We ran r2SCAN on interstitial fluorine in c-indium sesquioxide (remark: the guest may have taken a host atom's site) and found that its distance from the F atom to its nearest neighbour, In (charge +1) is 2.23 Å.